Simulation summary

Calculations on Os_Al in α-Al₂O₃ in R3̄c, #167 (charge +1, spin 1, about C1 symmetry, nucleus: Al with 6 O at 1.85 to 1.97 Å, 3.3 Å from the atom with the most spin) with DD-PBE0 on HSE06 geometries (remark: not fully relaxed; the isotropic part lacks core polarization) yield an a_iso(²⁷Al) of 7.48 MHz and a ²⁷Al anisotropic hyperfine constant b (A∥ = a + 2b) of 1.08 MHz.
Calculations on a S_N-Va_Al pair in 2H-AlN (charge 0, spin 1, about Cs symmetry, nucleus: Al with 4 N at 1.88 to 1.89 Å, 1.89 Å from the atom with the most spin, mean of 2 alike) with r²SCAN on HSE06 geometries (remark: the isotropic part lacks core polarization) yield an a_iso(²⁷Al) of -13.2 MHz and a ²⁷Al anisotropic hyperfine constant b (A∥ = a + 2b) of 0.54 MHz.